[r2SCAN] Y5Mg4Zn [P4/mmm]: unscreened Drude plasma frequency ħω_p = 3.12 eV, smallest eigenvalue of the unscreened plasma frequency tensor = 3.04 eV, energy of the lowest-lying plasmon = 11.82 eV, LSPR quality factor −ε′/ε″ (λ = 633 nm) = 0.12, solar absorptance of an opaque sample = 44 %, daylight transmittance of a 10 nm film = 29 %